Simulation summary

| Formula | Symmetry | System | Method | Remark | Result |
|---|---|---|---|---|---|
| CuPdRhTi | Pmmm | neutral titanium vacancy, 32-atom cell, from the pure elements | HSE | doubtful: it includes the strain energy of another functional's geometry | formation enthalpy 3.12 eV |
| Nb2CrPt9 | P4/mmm | neutral Pt vacancy (site 3 of 4), 24-atom cell | r²SCAN | - | average displacement of first-nearest-neighbor atoms away from the defect site -0.039 Å; maximum host-atom displacement 0.070 Å |
| ordered Sn<sub>0.75</sub>Ge<sub>0.25</sub>SSe | - | sheet | r²SCAN | - | CBM depth below vacuum 5.45 eV |
| CdHg2Se2Te | Cmc21 | - | HSE | - | CBM effective mass 0.04 mₑ |
| SrZrPI | R3m | Ca substituting for Sr, 1 in 7 | r²SCAN | doubtful: the average over energy may be far from the value at the Fermi level itself, and can even change the other way | DOS near E<sub>F</sub> (about ±0.4 eV) 0.563 states/eV per atom |
| SSeSi | P2<sub>1</sub>/c | - | LDA | - | computed smallest direct gap 2.748 eV |
| Ag<sub>2</sub>FeKO<sub>8</sub>V<sub>2</sub> | P-3 | neutral vanadium on the silver site, 42-atom cell | HSE | not the ground state | computed HOMO-LUMO gap 0.178 eV; net spin magnetization integrated over the cell 15 μB; largest single-site spin moment (m<sub>max</sub>) 3.800 μB |
| Ge<sub>5</sub>SiSn<sub>6</sub> | P3m1 | antimony atom occupying a tin lattice site (site 4 of 6), 1 in 24 | BEEF-vdW | - | DOS near E<sub>F</sub> (about ±0.4 eV) 0.203 states/eV per atom |
| ordered K<sub>0.75</sub>Rb<sub>0.25</sub>LiTe | I4mm | - | optB88-vdW | doubtful | hole effective mass (harmonic mean over directions) 0.552 mₑ |
| Pt5SnSb | P4/mmm | Cd substituting for Sb, 1 in 4 | r2SCAN-L | - | DOS near E<sub>F</sub> (about ±0.4 eV) 0.298 states/eV per atom |
| Ru<sub>2</sub>WZn | Fm-3m | neutral zinc on the tungsten site, 32-atom cell, from the pure elements | vdW-DF3-opt1 | doubtful: it includes the strain energy of another functional's geometry | formation enthalpy 0.70 eV |
| BaLa<sub>5</sub>Sb<sub>6</sub> (010) | C2/m | 6.9 Å film | HSE | - | workfunction 3.85 eV |
| Ru3PtAl4 | Pmmm | Zn substituting for Al (next to 6 Al and 8 Ru), 1 in 16 | HSE | - | substitution energy E<sub>sub</sub> 2.09 eV |
| Se<sub>8</sub>SiV<sub>4</sub> (001) | F-43m | 10.0 Å film | PET-OMat-S (machine-learned potential) | - | E<sub>surf</sub> 0.19 J/m^2 |
| MoW<sub>2</sub> (010) | Cmcm | 13.3 Å film | PET-OMAD-S (machine-learned potential) | - | E<sub>surf</sub> 3.26 J/m^2 |
| GaIn<sub>2</sub>P<sub>3</sub> | Pmn2<sub>1</sub> | - | r²SCAN | - | computed largest gap near E<sub>F</sub> 1.240 eV; computed HOMO-LUMO gap 1.240 eV |
| MoNi<sub>2</sub>Si<sub>3</sub> | R3m | niobium atom occupying a molybdenum lattice site, 1 in 4 | r2SCAN+SOC | - | DOS near E<sub>F</sub> (about ±0.4 eV) 0.410 states/eV per atom |
| NbW2SSe5 | Cm | - | LDA | - | computed energy band gap 0.00 eV |
| LaO<sub>8</sub>Ta<sub>2</sub>Y | C2 | - | vdW-DF-cx | - | hole effective mass (harmonic mean over directions) 2.048 mₑ; formation energy referenced to the C2/c phases of YTaO<sub>4</sub> and LaTaO<sub>4</sub> 13.11 meV/atom |
| GeC | P2/m | - | rVV10 | - | atomic volume 15.6 A^3/atom |
| Al<sub>2</sub>NP | P3m1 | selenium atom occupying a phosphorus lattice site (site 2 of 2), 1 in 8 | N12 | doubtful: it includes the strain energy of another functional's geometry | substitution energy E<sub>sub</sub> 0.39 eV |
| Pt<sub>2</sub>S<sub>8</sub>SnTi | P3m1 | neutral tin interstitial, 36-atom cell | r²SCAN | doubtful: the moment doesn't fit the electron count, so bands are partly filled on this k-mesh | net spin magnetization integrated over the cell 1.625 μB; largest single-site spin moment (m<sub>max</sub>) 0.459 μB |
| Sc6RuCo | I4/mmm | (100) surface, 4.4 Å film | GGA-PBEsol | - | ⟨d<sub>NN</sub>⟩ 2.612 Å; vertical distance between the film's topmost and bottommost nuclei 2.225 Å; minimum interatomic distance 2.468 Å |
| Mg<sub>3</sub>MnO<sub>4</sub> | Cmmm | iron atom occupying a manganese lattice site, 1 in 8 | r²SCAN | - | substitution energy E<sub>sub</sub> 1.35 eV |
| HfZn<sub>3</sub>Zr<sub>12</sub> | P4/mmm | neutral hafnium on the zirconium site (site 1 of 5), 32-atom cell, from the pure elements | HSE | doubtful: it includes the strain energy of another functional's geometry | formation enthalpy -0.02 eV |
| PPd<sub>3</sub>Pt (100) | C2/m | 10.9 Å film | HSE | - | DOS near E<sub>F</sub> (about ±0.2 eV) 0.392 states/eV per atom |
| Au<sub>6</sub>Ba<sub>2</sub>Sr | P-31m | neutral strontium on the barium site, 27-atom cell, from the pure elements | mBEEF | doubtful: it includes the strain energy of another functional's geometry | formation enthalpy 0.06 eV |
| Co<sub>3</sub>NbRu<sub>3</sub>Ta | P-4m2 | - | rSCAN | doubtful: it includes the strain energy of another functional's geometry | formation energy per atom -0.08 eV per atom |
| As<sub>5</sub>La | P2<sub>1</sub>/m | lead atom occupying an arsenic lattice site (5-fold site), 1 in 30 | GGA-PBEsol | - | DOS near E<sub>F</sub> (about ±0.4 eV) 0.239 states/eV per atom |
| CaCu<sub>4</sub>In<sub>8</sub> | C2/m | - | r²SCAN | - | lattice constant a 11.15 Å; unit-cell parameter b 9.584 Å; c-axis length 5.690 Å |
| Ti2PdZn | I4/mmm | (100) surface, 7.7 Å film | r²SCAN | - | ⟨d<sub>NN</sub>⟩ 2.681 Å; vertical distance between the film's topmost and bottommost nuclei 5.923 Å; minimum interatomic distance 2.666 Å |
| InAlBP3 | P3m1 | (11-20) surface, 3.7 Å film | r²SCAN | - | computed smallest direct gap 1.822 eV |